With vdW-DF-C09, we obtain for Mg2SnSiN4 (I-4) a hole effective mass (harmonic mean over directions) of 1.062 mₑ. Calculations on orthorhombic ZnSiN2 (Pna21) with PET-OMat-S (machine-learned potential) yield a volume per atom of 10.6 A^3/atom. Calculations on NaLiFe2F6 (Amm2) (-1% uniaxial strain along [001]) with DFT-LDA yield a maximum local spin moment of 3.637 Bohr magnetons. With GGA-PBE, we obtain for TaC (P63mc) a density of states within about 0.4 eV of the Fermi energy of 0.413 states/eV per atom.